First-principles data

At the B3PW91 level, HfPtS$_{4}$ (P$\bar{3}$m1, trigonal) shows a calculated E$_{gap}$ of 1.55 eV. According to LDA, GeSiC (I-4m2) (+3% biaxial strain in the (001) plane) has an electronic DOS in a window of about ±0.2 eV centered on the Fermi energy of 0.077 states/eV per atom. At the LDA level, Zr$_{2}$ZnAl (Pmmm, orthorhombic) shows a cell volume per atom of 17.8 Å³ per atom. At the r2SCAN level, Pd$_{2}$Se (P6$_{3}$/mmc, hexagonal) shows a density of 9.286 g cm⁻³, a mean NN distance of 2.561 Å, a unit cell dimension a of 3.686 Å, a lattice constant c of 8.872 Å and an average distance from the Se site to its 6 nearest neighbors of 2.561 Å. According to WC, RuNb3CrN5 (Imm2) has a magnetic moment per atom of 0.32 Bohr magnetons per atom. According to HSE06, MnFe4Pt3 (Pm) has a calculated E$_{gap}$ of 0.00 eV. At the PBEsol level, Sc3Mn2PtGe3 (Amm2) (no spin) shows an electronic DOS in a window of about ±0.2 eV centered on the Fermi energy of 0.802 states/eV per atom and an energy relative to the FM-initialized state of 188.5 meV per Mn atom. According to PBEsol, ScYO3 (R-3) has a static dielectric constant κ of 16.0. When ScYO3 (amorphous) is measured, the static permittivity is 17 (film). According to WC, RbPbRhF$_{6}$ (F$\bar{4}$3m, cubic) (at 4 GPa) has a calculated E$_{gap}$ of 1.84 eV. According to PBEsol, ordered Cd$_{0.75}$Mg$_{0.25}$O (Cmmm, orthorhombic) has a formation energy per atom of -1.46 eV/atom. At the r2SCAN+D3(BJ) level, C4H10Br2AuN10 (P-1) shows an electronic DOS in a window of about ±0.4 eV centered on the Fermi energy of 0.104 states/eV per atom. At the PBEsol level, NbAu$_{4}$ (I4/m, tetragonal) shows a bulk modulus of 190 GPa.